amorphous Al2O3 with 7.2 F per nm², surface Al atom (bonded to F and 4 O, and to Cl of the adsorbate; 1.9 Å below the adsorbate-free surface's top heavy atom) beside intact adsorbed Cl2, coverage 0.90 per nm² by r²SCAN+rVV10 (remark: one small patch, and a learned potential made the glass; the surface is metastable, as it has a lower form) => d_Al-F 1.80 Å, shortest Al–O bond length 1.82 Å, max. Al-O bond distance 1.97 Å, surface–adsorbate Al–Cl bond length 2.63 Å